Simulation summary

AlGaPtRu (Pmmm)
functional: r2SCAN meta-GGA
reflectivity (450 nm): 42 %
reflectivity (550 nm): 49 %
reflectivity (633 nm): 48 %
reflectivity (650 nm): 48 %

Ag<sub>5</sub>Te<sub>2</sub>Se<sub>2</sub> (C2/m)
functional: r²SCAN+rVV10
reflectivity (450 nm): 37 %
reflectivity (550 nm): 35 %
reflectivity (633 nm): 31 %
reflectivity (650 nm): 31 %

Y<sub>2</sub>H<sub>2</sub>S (P-3m1)
functional: r2SCAN meta-GGA
reflectivity (450 nm): 42 %
reflectivity (550 nm): 39 %
reflectivity (633 nm): 41 %
reflectivity (650 nm): 42 %

YCu6Ge2 (P4/mmm)
functional: r2SCAN meta-GGA
reflectivity (450 nm): 52 %
reflectivity (550 nm): 56 %
reflectivity (633 nm): 61 %
reflectivity (650 nm): 62 %